DFT results

RuRh (space group Pm3̄m) by DFT (LDA) (remark: doubtful) -> net spin moment 0.0 μB per atom